DFT results

Task: estimate the r2SCAN meta-GGA result for neutral V_Ag (site 2 of 2) in SnAg2SrS3Se (No. 1) (32 atoms per supercell, pure elements as reference).
Answer: energy of formation 0.3 eV

Q: What does r2SCAN meta-GGA give for neutral Ag_Rb in RbKAgP (rubidium potassium silver phosphide) (No. 38) (32 atoms per supercell, pure elements as reference)?
A: The energy of formation is 1.4 eV.

Task: estimate the GGA-PBEsol result for a neutral O vacancy (next to 1 Ru and 1 Ti) in Ba2TiRuO6 (P4/mmm) (40-atom cell, from the pure elements).
Answer: energy of formation 4.0 eV

Q: What does DFT-LDA give for neutral V_In (site 2 of 3) in In6AlSb7 (indium aluminum antimonide) (No. 44) (28 atoms per supercell, pure elements as reference) (remark: doubtful: it includes the strain energy of another functional's geometry)?
A: The energy of formation is 2.7 eV.

Task: estimate the GGA-PBEsol result for a neutral Sc vacancy in rock-salt ScP (Fm-3m) (32-atom cell, P-rich).
Answer: energy of formation 3.3 eV

Q: What does PET-OMat-S (machine-learned potential) give for neutral Al_Sc in intermetallic ScTiAl6 (No. 123) (32 atoms per supercell, pure elements as reference)?
A: The energy of formation is 2.3 eV.

Q: What does r2SCAN meta-GGA give for a neutral H interstitial in MgZnGe3O8 (Cm) (26-atom cell, from the pure elements)?
A: The energy of formation is 2.1 eV.

Q: What does r2SCAN meta-GGA give for neutral La_Pd in intermetallic La2Pd2In (No. 127) (30 atoms per supercell, pure elements as reference)?
A: The energy of formation is 2.8 eV.

Task: estimate the r2SCAN meta-GGA result for neutral Li_Si in BaLi2SiTe4 (No. 121) (32 atoms per supercell, pure elements as reference).
Answer: energy of formation 1.8 eV

Task: estimate the TM result for neutral B_i in intermetallic WMoCu2Al8 (No. 149) (36 atoms per supercell, pure elements as reference) (remark: doubtful: it includes the strain energy of another functional's geometry).
Answer: energy of formation 0.4 eV

Q: What does r2SCAN+rVV10 give for neutral Te_i in Hf6NiTe2 (hafnium nickel telluride) (No. 157) (27 atoms per supercell, pure elements as reference) (remark: doubtful: it includes the strain energy of another functional's geometry)?
A: The energy of formation is 2.9 eV.

Task: estimate the HSE06 hybrid DFT result for a neutral Zn-on-Te antisite (site 3 of 3) in MgZn3SeTe3 (R3m) (32-atom cell, from the pure elements) (remark: doubtful: it includes the strain energy of another functional's geometry).
Answer: energy of formation 4.1 eV

Q: What does r2SCAN+D3(BJ) give for neutral Nb_Mo (site 2 of 2) in a sheet of NbMo2Se6 (niobium molybdenum selenide) (27 atoms per supercell, pure elements as reference) (remark: doubtful: it includes the strain energy of another functional's geometry)?
A: The energy of formation is -0.6 eV.

Q: What does AM05 give for neutral V_S (site 2 of 3) in Zn5CdS3Se3 (No. 146) (24 atoms per supercell, pure elements as reference) (remark: doubtful: it includes the strain energy of another functional's geometry)?
A: The energy of formation is 3.6 eV.

Q: What does PET-OMAD-S (machine-learned potential) give for neutral V_Ru in intermetallic BaRuIn3 (No. 221) (40 atoms per supercell, pure elements as reference)?
A: The energy of formation is 0.2 eV.

Task: estimate the r2SCAN meta-GGA result for a neutral Pt-on-Si antisite in TiPtSi (P63mc) (36-atom cell, from the pure elements).
Answer: energy of formation 1.0 eV

Q: What does PET-OMat-S (machine-learned potential) give for neutral V_Mn in intermetallic Mn2Zn5Ga (No. 55) (32 atoms per supercell, pure elements as reference)?
A: The energy of formation is 0.5 eV.

Q: What does PET-OMAD-S (machine-learned potential) give for neutral V_Pt (site 3 of 3) in intermetallic Ca2Pt4Ga3Al (No. 115) (30 atoms per supercell, pure elements as reference)?
A: The energy of formation is 2.5 eV.

Task: estimate the MACE-MPA-0 (machine-learned potential) result for neutral V_Ni in intermetallic TaNbNi (No. 69) (36 atoms per supercell, pure elements as reference).
Answer: energy of formation 2.4 eV

Task: estimate the DFT-LDA result for a neutral O vacancy in CrCdO6I (P312) (27-atom cell, from the pure elements) (remark: not the ground state; doubtful: it includes the strain energy of another functional's geometry).
Answer: energy of formation 1.6 eV

Q: What does DFT-LDA give for neutral Va_Nb in intermetallic Nb2V3Al (No. 166) (24 atoms per supercell, pure elements as reference) (remark: doubtful: it includes the strain energy of another functional's geometry)?
A: The energy of formation is 4.3 eV.

Q: What does DFT-LDA give for a neutral Ca-on-Pd antisite in Ca3Pd2As4 (C2/m) (36-atom cell, from the pure elements) (remark: doubtful: it includes the strain energy of another functional's geometry)?
A: The energy of formation is 0.2 eV.

Q: What does PBEsol+D3 give for neutral V_Ga (site 3 of 8) in Ga8Se3S5 (No. 1) (32 atoms per supercell, pure elements as reference) (remark: doubtful: it includes the strain energy of another functional's geometry)?
A: The energy of formation is 2.6 eV.

Task: estimate the r2SCAN+D3(BJ) result for neutral V_N (site 8 of 8) in Y3Sc2In3N8 (yttrium scandium indium nitride) (No. 8) (32 atoms per supercell, pure elements as reference).
Answer: energy of formation 3.0 eV